Computed values

PBEsol ΔSCF on r2SCAN geometries predicts that a Ta atom (bonded to 1 H at 1.78 Å, 2 O at 2.03 to 2.10 Å and 5 N at 2.25 to 2.44 Å; bonded to the added H; 0.5 Å outside the electrode's outer plane) at interstitial H (1.8 Å into the amorphous HfO2 from the electrode's outer plane) in a stack of TaN(001)/a-HfO₂/TaN(001) stack with 4.8 extra O atoms per nm² (remark: atoms' shifts narrowly missed their lab check; one small model of the interface; the stack has a lower, rebuilt form) has a difference of the Ta 4f binding energy from that of gaseous TaF5 (the solid's counted from the Fermi level, and the gas's from the vacuum level) of -10.47 eV, a core-level Ta 4f binding-energy shift (relative to the mean line inside the electrode without the defect) of 0.92 eV, an initial-state part of the Ta 4f shift (relative to the mean line inside the electrode without the defect) of 0.81 eV and a final-state (screening) part of the Ta 4f shift (relative to the mean line inside the electrode without the defect) of 0.11 eV. LAK ΔSCF on r2SCAN geometries predicts that a Ta atom (bonded to 1 O at 2.02 Å and 5 N at 2.14 to 2.34 Å; bonded to the added O; 4.3 Å into the electrode from the electrode's other outer plane) at interstitial O (3.3 Å into the electrode from the electrode's outer plane) in a stack of amorphous Al2O3 between TaN(001) electrodes with 4.8 more O per nm² (remark: atoms' shifts narrowly missed their lab check; one small model of the interface; the stack has a lower, rebuilt form; includes a wider rearrangement of the stack) has a difference of the Ta 4f binding energy from that of gaseous TaF5 (the solid's counted from the Fermi level, and the gas's from the vacuum level) of -11.71 eV and a core-level Ta 4f binding-energy shift (relative to the mean line inside the electrode without the defect) of -0.07 eV.